compound; symmetry; case; method; remark; density of states within about 0.4 eV of the Fermi level [states/eV per atom]
AgAuTi4; P4/mmm; Ti_Au^{0}, 24-site supercell; r²SCAN-L; -; 0.887
AgRhBa2N; P4/mmm; O_N, 1 out of 6; DFT (r2SCAN); -; 0.395
V6PtNi; Pm-3; neutral Ni-on-Pt antisite, 32-atom cell; hybrid DFT (HSE06); -; 0.862
AsP5Te6; Cm; -; rVV10; doubtful: the cells may differ in a second way, such as a distortion that only some of them made, so their differences needn't come from the stated change; 0.216